[r2SCAN+rVV10] amorphous HfO2 with 6.7 OH per nm², reaction [C4H9S]* + InMe3 → Me* + [C4H9S]InMe2 (InMe3 = trimethylindium) at a full inhibitor layer of butanethiol (bound by BuSH + OH* → C4H9S* + H2O; 3.3 per nm²), less one molecule per cell,, 1.19 nm² cell (remark: not checked against measurements; one patch of a glass that a learned potential made): reaction energy (from the separated reactants to the separated products) = 1.76 eV